Task: estimate the HSE result for a V_N⁰ center (next to 1 Hf, 2 Ti and 3 Zr) in monoclinic HfZr2TiN4 (space group C2/m, #12) (pure-element reservoirs, 32-atom supercell) (remark: doubtful: it includes the strain energy of another functional's geometry).
Answer: formation energy 2.99 eV

Task: estimate the HSE result for a (11-20)-oriented trigonal Zr2S surface (space group P-3m1, #164) (7.0 Å thick film) (remark: doubtful: it includes the strain energy of another functional's geometry).
Answer: surface formation energy 1.78 J/m^2